Calculated properties

According to r2SCAN, LuAu2In in Fm-3m has a density of states within about 0.4 eV of the Fermi level of 0.353 states/eV per atom.
According to LDA, a two-dimensional crystal of CdI2-type PtSe2 (layer count 4) has a work function of 5.06 eV.
According to r2SCAN, CsCl-type FeTi (110) (10.3 Å thick) (remark: doubtful) has a density of states within about 0.2 eV of the Fermi level of 0.673 states/eV per atom.
According to MACE-MPA-0 (machine-learned potential), a substitutional tantalum impurity at the titanium site in SiTi in Cmmm, #65 (on 1 of 16 sublattice sites) has a substitution energy of 0.66 eV.
According to RPBE, W (111) in Im-3m, #229 (4.6 Å thick) (remark: doubtful) has a density of states at the Fermi level of 0.602 states/eV per atom.
At the PBE level, neutral antisite germanium on the antimony sublattice in Ge2SbScTe5 in P3m1, #156 (relative to the pure elements, supercell of 36 atoms) (remark: doubtful: it includes the strain energy of another functional's geometry) shows a formation energy of -0.14 eV.
According to PET-OMat-S (machine-learned potential), SSe3Zn4 in P-43m, #215 has a volume of 22.7 Å³ per atom.
According to WC, CdMgTe3Zn (11-20) in P3m1, #156 (4.5 Å thick) has an electron affinity of 3.13 eV.
According to r2SCAN, defect stannite In2Se4Zn (101) (5.1 Å thick) has a mean distance to the nearest neighbour of 2.525 Å, a distance between the film's outermost nuclei of 3.688 Å and a shortest distance between two atoms of 2.509 Å.
According to PBE, InN3ScY in I4mm, #107 has a formation energy of -1.06 eV per atom.
According to r2SCAN, a substitutional bismuth impurity at the titanium site in LiNbO3-type MnO3Ti (on 1 of 8 sublattice sites) has a net spin moment of the cell of 1 μB and a largest spin moment on one atom of 4.387 μB.
At the LDA level, the (010) surface of CoNiSi2 in Pmc21 (5.8 Å film) shows a work function of 4.33 eV.
According to PET-MAD-S 1.6 (machine-learned potential), MoN2W in P3m1, #156 has a volume of 11.8 Å³ per atom.
According to PBE, the (010) surface of ScInN2 in C2/m (8.1 Å film) (remark: doubtful: it includes the strain energy of another functional's geometry) has a surface energy of 2.02 J/m².
At the HSE06@PBE level, a (001) film of HfO2 (about 10 Å thick) shows a calculated band gap of 5.45 eV.
According to RPBE, O4SnZn2 in Pbam, #55 (remark: doubtful: it includes the strain energy of another functional's geometry) has a formation energy of -1.32 eV per atom.